hexagonal Ba5Al5Pb (space group No. 187) was studied in DFT-r2SCAN, where its ħω_max equals 38 meV.